Calculated properties

Crystal	Case	Theory	Remark	Areal density of contacts from the film's Ti to the electrode's Ru [per nm²]	Shortest length of contacts from the film's Ti to the electrode's Ru [Å]	Mean length of contacts from the film's Ti to the electrode's Ru [Å]
RuO2(110)/BaTiO3(001)/RuO2(110) capacitor (P4mm film, O-terminated electrodes) under short-circuit conditions	11 cation planes thick, ending in TiO2, rutile RuO2 strained to fit the film, abrupt single-domain model, polarity named as it started, at the interface that the polarization points away from	r2SCAN+rVV10	not checked against measurements; the film didn't stay uniform, so its phase and any polarization are only the starting ones	12.7	3.28	3.39